Crystal & Space group & System & Functional & Remark & Result \\
\hline
α-Al2O3 & R-3c & Ca on Al's site next to Zr on Al's site, charge -1, spin 1/2, about C3 symmetry, nucleus: O with 4 Al at 1.86 to 1.98 Å, 3.42 Å from the atom with the most spin, mean of 3 alike & DD-PBE0 on HSE06 geometries & - & isotropic ¹⁷O HFCC -4.00 MHz; ¹⁷O dipolar hyperfine coupling T (A∥ = a_iso + 2T) -0.71 MHz; ¹⁷O quadrupolar coupling constant CQ 2.25 MHz; net spin within the atom's Voronoi cell 0.011 electrons \\
HfZrO4 & Pc, #7 & Sc–Al defect pair (Sc(Hf)–Al(Hf)), polar orthorhombic phase, Hf and Zr in alternate (001) planes, charge -1, spin 1/2, about C1 symmetry, nucleus: O with 1 Sc at 2.04 Å, 1 Zr at 2.11 Å and 1 Hf at 2.16 Å, 2.81 Å from the atom with the most spin & r2SCAN on HSE06 geometries & this charge is never the stable one; in a test radical the isotropic part was over 25% off the all-electron value & isotropic ¹⁷O HFCC -10.3 MHz; ¹⁷O dipolar hyperfine coupling T (A∥ = a_iso + 2T) -7.61 MHz \\
β-Ga2O3 & - & F–Ca defect pair (F(O)–Ca(Ga)), charge +1, spin 1/2, on the O site with 3 Ga at a mean 1.91 Å and the Ga site with 6 O at a mean 2.00 Å, about C1 symmetry, nucleus: O with 3 Ga at 1.84 to 1.97 Å, 2.79 Å from the atom with the most spin & DD-PBE0 on HSE06 geometries & - & isotropic ¹⁷O HFCC -13.6 MHz; ¹⁷O dipolar hyperfine coupling T (A∥ = a_iso + 2T) -10.6 MHz; ¹⁷O quadrupolar coupling constant CQ 4.24 MHz; net spin within the atom's Voronoi cell 0.058 electrons \\
zircon-type HfSiO4 & - & H–F defect pair (H(i)–F(O)), charge -1, spin 1/2, about C1 symmetry, nucleus: O with 1 Si at 1.65 Å and 2 Hf at 2.16 to 2.22 Å, 4.43 Å from the atom with the most spin & PBEsol on HSE06 geometries & this charge is never the stable one & isotropic ¹⁷O HFCC -7.11 MHz; ¹⁷O dipolar hyperfine coupling T (A∥ = a_iso + 2T) -0.21 MHz; net spin within the atom's Voronoi cell 0.002 electrons \\
monoclinic HfO2 & - & Te at the O position (Te(O)), charge -1, spin 1/2, on the O site with 3 Hf at a mean 2.08 Å, about C1 symmetry, nucleus: O with 3 Hf at 2.05 to 2.24 Å, 2.24 Å from the atom with the most spin & hybrid DFT (HSE06) & - & isotropic ¹⁷O HFCC -2.01 MHz; ¹⁷O dipolar hyperfine coupling T (A∥ = a_iso + 2T) -2.26 MHz; ¹⁷O quadrupolar coupling constant CQ 1.99 MHz; ηQ 0.85; net spin within the atom's Voronoi cell 0.046 electrons; integrated p spin density inside the atomic PAW sphere 0.002 electrons \\
baddeleyite (ZrO2) & - & Pt at the Zr position (Pt(Zr)), charge -1, spin 1/2, about C1 symmetry, nucleus: O with 1 Pt at 1.99 Å and 2 Zr at 2.06 to 2.09 Å, 1.99 Å from the atom with the most spin & hybrid DFT (HSE06) & this charge is never the stable one & isotropic ¹⁷O HFCC -6.19 MHz; ¹⁷O dipolar hyperfine coupling T (A∥ = a_iso + 2T) -2.36 MHz; ¹⁷O quadrupolar coupling constant CQ -6.01 MHz; ηQ 0.38; net spin within the atom's Voronoi cell 0.011 electrons; s-orbital spin population in the atom's PAW sphere 0.001 electrons \\
alpha-quartz SiO2 & P3221 & Ge on Si's site next to interstitial Cu, charge 0, spin 1/2, about C1 symmetry, nucleus: O with 1 Si at 1.60 Å and 1 Ge at 1.81 Å, 3.2 Å from the atom with the most spin & DD-PBE0 on HSE06 geometries & this charge is never the stable one & isotropic ¹⁷O HFCC -84.4 MHz; ¹⁷O dipolar hyperfine coupling T (A∥ = a_iso + 2T) -20.7 MHz; ¹⁷O quadrupolar coupling constant CQ -4.80 MHz; net spin within the atom's Voronoi cell 0.121 electrons \\
cubic Y2O3 & Ia-3, #206 & Zr–Si defect pair (Zr(Y)–Si(Y)), charge +1, spin 1/2, on the Y site with 6 O at a mean 2.28 Å and the Y site with 6 O at a mean 2.28 Å, about C1 symmetry, nucleus: O with 1 Si at 1.66 Å, 2 Y at 2.49 to 2.66 Å and 1 Zr at 2.76 Å, 2.76 Å from the atom with the most spin & PBEsol on HSE06 geometries & this charge is never the stable one & isotropic ¹⁷O HFCC -39.2 MHz; ¹⁷O dipolar hyperfine coupling T (A∥ = a_iso + 2T) -1.81 MHz; ¹⁷O quadrupolar coupling constant CQ -3.78 MHz; net spin within the atom's Voronoi cell 0.054 electrons \\
rock-salt MgO & - & Ti–Na defect pair (Ti(Mg)–Na(Mg)), charge -1, spin 1, about C2v symmetry, nucleus: O with 5 Mg at 2.03 to 2.10 Å and 1 Ti at 2.20 Å, 2.2 Å from the atom with the most spin, mean of 2 alike & PBEsol on HSE06 geometries & - & isotropic ¹⁷O HFCC 1.67 MHz; ¹⁷O dipolar hyperfine coupling T (A∥ = a_iso + 2T) 1.88 MHz; ¹⁷O quadrupolar coupling constant CQ -0.43 MHz; net spin within the atom's Voronoi cell 0.063 electrons \\